First-principles data

WAl3 in Pmm2
functional: AM05
N(E) within ~0.4 eV of E_F: 0.345 states/eV per atom

MgPt3 in I4/mmm
functional: revTPSS
N(E) within ~0.4 eV of E_F: 0.686 states/eV per atom

BaAg2VS4 in I222, neutral vacant Ag site (Va_Ag), 32-atom simulation cell
functional: PBEsol
N(E) within ~0.4 eV of E_F: 0.345 states/eV per atom
spin polarisation in the vicinity of the Fermi level: 75.38 %
total magnetization of the cell: 3.005 μ_B
maximum atom-resolved spin moment: 0.795 μ_B

Ti4ZnGa11 in P4mm
functional: r2SCAN
N(E) within ~0.4 eV of E_F: 0.287 states/eV per atom

NbPtS4 in P-3m1
functional: GFN1-xTB (tight binding)
remark: doubtful: it relaxed to a cell whose proportions differ from the given one's by over 8%
N(E) within ~0.4 eV of E_F: 0.784 states/eV per atom

MoReS3Te in Pm
functional: rVV10
N(E) within ~0.4 eV of E_F: 0.466 states/eV per atom

Ti2InN in P63/mmc
functional: MS-B86bl
N(E) within ~0.4 eV of E_F: 0.504 states/eV per atom

TaNb2Mo2Si10 in Fmmm
functional: r2SCAN
N(E) within ~0.4 eV of E_F: 0.263 states/eV per atom

Y2Au4ZnGa3 in C222, Au-site Pd (PdAu) (site 2 of 3), 1 of 12 replaced
functional: optPBE-vdW
N(E) within ~0.4 eV of E_F: 0.495 states/eV per atom

VRh6Ga in P4/mmm, neutral vacant Rh site (Va_Rh) (next to 8 Rh and 4 V), 32-atom simulation cell
functional: HSE06
N(E) within ~0.4 eV of E_F: 0.537 states/eV per atom

SrVNiAs2 in I-4m2, neutral interstitial H (H_i), 25-atom simulation cell
functional: PBEsol
N(E) within ~0.4 eV of E_F: 0.564 states/eV per atom
spin polarisation in the vicinity of the Fermi level: 32.55 %
total magnetization of the cell: 5.172 μ_B
maximum atom-resolved spin moment: 1.044 μ_B

YIrSi in Pnma, Hf substituting for Y, 12.5% Hf
functional: r²SCAN+SOC
N(E) within ~0.4 eV of E_F: 0.368 states/eV per atom

FeCo2Ni in R3m
functional: r2SCAN
N(E) within ~0.4 eV of E_F: 0.806 states/eV per atom
spin polarisation in the vicinity of the Fermi level: -68.17 %
maximum atom-resolved spin moment: 2.773 μ_B

Au4Ga3Sn3 in P3m1, Cd substituting for Ga (site 1 of 3), 16.7% Cd
functional: HSE06
N(E) within ~0.4 eV of E_F: 0.306 states/eV per atom

ordered In0.5Ga1.5NAs in Pm, neutral vacant Ga site (VGa) (site 1 of 3), 32-atom simulation cell
functional: HSE06
N(E) within ~0.4 eV of E_F: 0.098 states/eV per atom

HfTiGe in P4/nmm, neutral Ti antisite on the Ge site (TiGe), 24-atom simulation cell
functional: HISS
N(E) within ~0.4 eV of E_F: 0.573 states/eV per atom

cobalt distannide (CoSn2) in I4/mcm
functional: vdW-DF2
N(E) within ~0.4 eV of E_F: 0.569 states/eV per atom

Sr3RhN3 in P63/m, neutral vacant Rh site (VRh), 28-atom simulation cell
functional: r²SCAN+SOC
N(E) within ~0.4 eV of E_F: 0.710 states/eV per atom

Sr2CaPd3Sb4 in P-4m2, neutral Sb antisite on the Pd site (SbPd) (5-fold site), 30-atom simulation cell
functional: HSE03
N(E) within ~0.4 eV of E_F: 0.369 states/eV per atom

Zr5Ga3O in P63/mcm
functional: r²SCAN+SOC
N(E) within ~0.4 eV of E_F: 0.552 states/eV per atom

Hf3Pd4 in R-3, Hf-site Mn (MnHf), 1 of 12 replaced
functional: PBEsol
remark: doubtful
N(E) within ~0.4 eV of E_F: 0.639 states/eV per atom
total magnetization of the cell: 3.71 μ_B
maximum atom-resolved spin moment: 3.733 μ_B

Au2Zn3Sn2 in P63/mmc, neutral interstitial O (O_i), 42-atom simulation cell
functional: PBEsol
N(E) within ~0.4 eV of E_F: 0.305 states/eV per atom

Ta2Mo3C2N3 in P3m1, Cr substituting for Mo (site 1 of 3), 1 in 12
functional: HISS
N(E) within ~0.4 eV of E_F: 0.157 states/eV per atom

Sc4Ga2CN in P-3m1, neutral Ga antisite on the Sc site (GaSc) (next to 3 C), 32-atom simulation cell
functional: r2SCAN
N(E) within ~0.4 eV of E_F: 0.426 states/eV per atom

Fe3SnC in Pm-3m, Sn-site In (InSn), 1 of 8 replaced
functional: HSE06
remark: doubtful: the cells may be in different spin or electronic states, so their differences needn't come from the stated change
N(E) within ~0.4 eV of E_F: 0.303 states/eV per atom

TaCr2 in Fd-3m, Cu substituting for Ta, 1 in 8
functional: HSE06
N(E) within ~0.4 eV of E_F: 0.483 states/eV per atom

PdAuAg6 in P-6m2, neutral Au-on-Ag antisite (site 1 of 2), 24-atom cell
functional: r2SCAN
N(E) within ~0.4 eV of E_F: 0.268 states/eV per atom

A15 Ti3Pd, Pd-site Au (AuPd), 1 of 8 replaced
functional: r²SCAN+SOC
N(E) within ~0.4 eV of E_F: 1.219 states/eV per atom

Ba2Mg6In in C2/m
functional: WC
N(E) within ~0.4 eV of E_F: 0.627 states/eV per atom

MgPtGa3 in I4mm, Li substituting for Mg, 20% Li
functional: optB88-vdW
N(E) within ~0.4 eV of E_F: 0.368 states/eV per atom

MoCo8 in I4/mmm
functional: PBEsol
N(E) within ~0.4 eV of E_F: 1.293 states/eV per atom
spin polarisation in the vicinity of the Fermi level: -41.57 %
maximum atom-resolved spin moment: 1.287 μ_B

copper(II) chromite (CuCr2O4) in Fd-3m, Cr-site Ni (NiCr), 25% Ni substitution
functional: LDA+U+SOC
N(E) within ~0.4 eV of E_F: 0.403 states/eV per atom
total magnetization of the cell: 8.003 μ_B
maximum atom-resolved spin moment: 2.684 μ_B
largest orbital moment magnitude on any atom: 0.115 μ_B